Computed values

Crystal; Method; Energy relative to the P63mc structure [meV/atom]
zincblende SiC; non-SCC DFTB (tight binding); -6.07